Computed values

Crystal & Symmetry & measured & Functional & Remark & Formation energy [eV per atom] \\
\hline
Li$_2$CuVS$_3$Se & Cm & - & MACE-MPA-0 (machine-learned potential) & - & -0.91 \\
ScZnIn & F$\bar{4}$3m & - & DFT-PBEsol & - & -0.35 \\
AuCu5 & P-62m & - & DFT (r2SCAN) & - & 0.00 \\
HfTaSi2C4 & P3m1 & - & r²SCAN+rVV10 & - & -0.14 \\
MnHfN$_2$ & P3m1 & - & RPA@r²SCAN & - & -0.88 \\
NbMoSi4 & C2/m & - & vdW-DF-C09 & doubtful: it includes the strain energy of another functional's geometry & -0.54 \\
V$_4$InSnC$_2$ & P$\bar{6}$m2 & - & OFR2 & - & -0.43 \\
BaAg$_2$Se$_2$ & P$\bar{3}$m1 & - & hybrid DFT (HSE06) & - & -1.05 \\
SbAlNP & P2221 & - & DFT-PBEsol & - & -0.12 \\
PbBiO$_2$F & P2$_1$/m & - & DFT (r2SCAN) & - & -1.66 \\
Cd$_4$SnSe$_5$ & I4/mmm & - & DFT (r2SCAN) & - & -0.61 \\
InGa$_2$Ge & P4/mmm & - & WC & - & 0.09 \\
TaNb$_2$Au$_6$In$_3$ & Cmmm & - & r²SCAN+D3(BJ)+SOC & - & -0.15 \\
GaSiO$_3$ & P$\bar{3}$1m & - & SevenNet-0 (machine-learned potential) & - & -2.05 \\
BaSrBiAsO$_6$ & R3 & - & SCAN & doubtful: it includes the strain energy of another functional's geometry & -2.16 \\
TaTiMo$_4$ & P$\bar{3}$m1 & - & hybrid DFT (HSE06) & doubtful: it includes the strain energy of another functional's geometry & -0.09 \\
LiCl$_3$ & R$\bar{3}$m & - & DFT-PBEsol & - & -0.94 \\
GaSc$_3$AlN$_5$ & P1 & - & PET-MAD-S 1.6 (machine-learned potential) & - & -1.54 \\
GaAl$_2$N$_2$As & I$\bar{4}$m2 & - & DFT (LDA) & - & -0.70 \\
V$_2$Pt$_3$Ir$_3$ & P$\bar{6}$m2 & - & PET-MAD-S 1.6 (machine-learned potential) & - & -0.50 \\
CuAlSnSe$_4$ & I$\bar{4}$ & - & BLYP & doubtful: it includes the strain energy of another functional's geometry & -0.54 \\
TaGe & Fm$\bar{3}$m & - & DFT-PBEsol & - & 0.07 \\
Co$_5$In & P$\bar{6}$2m & - & DFT (r2SCAN) & - & 0.16 \\
Sb$_4$S$_3$SeTe$_2$ & R3m & - & PET-MAD-S 1.6+D3(BJ) (machine-learned potential) & - & -0.23 \\
CaMgGa$_3$ & I$\bar{4}$m2 & - & MS2 & - & -0.38 \\
Zn6Te5Se & Cm & - & hybrid DFT (HSE06) & - & -0.65 \\
Sc2HfPd & P4/mmm & - & RPA@r²SCAN & - & -0.40 \\
MgV$_2$F$_6$ & C2/m & - & rVV10 & not the ground state & -2.86 \\
Ir5Ni & P4/mmm & - & hybrid DFT (HSE06) & - & 0.05 \\
zinc molybdate & P2/c & ZnMoO4 (P-1): formation enthalpy -1139.7 kJ/mol & DFT-PBEsol & - & -1.85 \\
Zr$_2$MoRh & Fm$\bar{3}$m & - & DFT (r2SCAN) & - & -0.46 \\
Ba$_2$SrCaTe$_4$ & I4/mmm & - & PET-OMat-S+D3(BJ) (machine-learned potential) & - & -1.70 \\